First-principles data

Compound  Case  Functional  Remark  Result
amorphous Ga-Zn oxide (Ga:Zn = 1:5)  O atom (of a hydroxyl; neighbours Zn at 2.06 Å (which has 4 O), Zn at 2.14 Å (5 O), Ga at 2.15 Å (5 O); H at 0.970 Å; 0.97 Å from the defect) at interstitial H (charge +1; as a hydroxyl; nearest metals Zn at 2.5 Å, Zn at 2.5 Å, Ga at 2.7 Å, Zn at 2.9 Å and Zn at 3.3 Å), 1 eV broadening, energy scale calibrated to ZnO's measured peak  LAK with a full core hole on r²SCAN geometries  such values missed their lab check; a learned potential made the glass  O K-edge absorption threshold (taken at a cross-section of 0.25 Mb) 532.79 eV; spectral centroid Ec of the oxygen K-edge absorption in the range 528 to 548 eV 539.01 eV; 1st peak energy in O K-XANES (of 2 peaks) 535.8 eV; O K-edge photoabsorption peak location (no. 2 of 2) 540.6 eV
amorphous In-Ga oxide (In:Ga = 1:5)  O atom (neighbours Ga at 1.90 Å (which has 4 O), Ga at 1.98 Å (4 O), Ga at 2.01 Å (4 O); 1.87 Å from the defect) at an O vacancy (charge +2; the missing O was bonded to 3 Ga; nearest metals Ga at 1.8 Å, Ga at 1.9 Å, Ga at 3.3 Å, Ga at 3.5 Å and Ga at 3.6 Å), 1 eV broadening, energy scale calibrated to ZnO's measured peak  r²SCAN with a full core hole  such values missed their lab check; a learned potential made the glass; includes a lasting rearrangement of the glass  O K-edge absorption threshold (taken at a cross-section of 0.25 Mb) 532.33 eV; spectral centroid Ec of the oxygen K-edge absorption in the range 528 to 548 eV 538.66 eV; 1st peak energy in O K-XANES (of 4 peaks) 533.4 eV; O K-edge photoabsorption peak location (no. 2 of 4) 537.3 eV; O K-edge XANES peak position (peak 3 of 4) 542.0 eV; energy of the 4th of 4 peaks in the oxygen K-edge X-ray absorption spectrum 546.3 eV
amorphous Ga-Zn oxide (Ga:Zn = 1:2)  O atom (neighbours Ga at 1.87 Å (which has 4 O), Zn at 1.97 Å (4 O), Zn at 2.03 Å (4 O), Zn at 2.43 Å (5 O); 2.29 Å from the defect) at an O vacancy (charge +2; the missing O was bonded to 1 Ga and 2 Zn; nearest metals Zn at 2.0 Å, Ga at 2.0 Å, Zn at 2.2 Å, Ga at 3.2 Å and Zn at 3.2 Å), 1 eV broadening, energy scale calibrated to ZnO's measured peak  r²SCAN with a full core hole  such values missed their lab check; a learned potential made the glass; includes a lasting rearrangement of the glass  O K-edge absorption threshold (taken at a cross-section of 0.25 Mb) 532.09 eV; spectral centroid Ec of the oxygen K-edge absorption in the range 528 to 548 eV 538.13 eV; 1st peak energy in O K-XANES (of 2 peaks) 533.9 eV; O K-edge photoabsorption peak location (no. 2 of 2) 539.3 eV
am-Ga₂O₃  O atom (neighbours Ga at 1.83 Å (which has 4 O), Ga at 1.89 Å (4 O), Ga at 1.94 Å (5 O)), pristine, quenched model 6, 1 eV broadening, energies calibrated against the measured ZnO peak  r²SCAN with half a core hole  such values missed their lab check; a learned potential made the glass  O K-edge absorption threshold (taken at a cross-section of 0.25 Mb) 533.19 eV; spectral centroid Ec of the oxygen K-edge absorption in the range 528 to 548 eV 539.35 eV; 1st peak energy in O K-XANES (of 2 peaks) 535.7 eV; O K-edge photoabsorption peak location (no. 2 of 2) 539.5 eV